First-principles data

| compound | system | method | remark | desorption energy of the etch product [eV] |
|---|---|---|---|---|
| fluorinated (111)-oriented slab of bixbyite In<sub>2</sub>O<sub>3</sub> with 3.4 × 10¹⁴ fluorine atoms per cm² | reaction In(HCOO)3* → In vacancy + In(HCOO)3(g) at a top In atom (originally bonded to 3 O and 3 F), simulation cell with a 1.78 nm² cross-section parallel to the surface | HSE06-D3(BJ)//r2SCAN+rVV10 | not checked against measurements; a state may be metastable | 4.99 |